Simulation summary

Task: estimate the rSCAN result for ScTe (P63/mmc) (+1.5% biaxial strain in the (10-10) plane, other dimensions held).
Answer: density of states within about 0.2 eV of the Fermi level 0.629 states/eV per atom